slab model of the monoclinic ZrO2 (-111) surface (P21/c, free-standing, 6 cation layers), no surface passivation, Sm incorporated on Zr sites of the uppermost cation layer, 2 per 44 Å² cell along with 1 oxygen vacancy by PBEsol on r²SCAN+rVV10 geometries (remark: not checked against measurements) → solution energy of Sm taking up bixbyite Sm2O3 and giving off monoclinic ZrO2 -0.412 eV per Sm, doping-induced change in the vacuum level difference (dopant-side surface minus opposite surface) -1.14 eV
slab model of the monoclinic Hf0.5Zr0.5O2 (001) surface (P21/c, free-standing, 6 cation layers), planes alternating Hf and Zr, 2×1 in-plane supercell, unpassivated, 2 Sm substituting Hf plus 1 O vacancy per 53 Å² surface cell, dopants in the top cation layer at the lower-vacuum-level face of the undoped film by one-shot HSE06 on r²SCAN+rVV10 orbitals and geometries (remark: not checked against measurements) → solution energy of Sm taking up bixbyite Sm2O3 and giving off monoclinic HfO2 -0.266 eV per Sm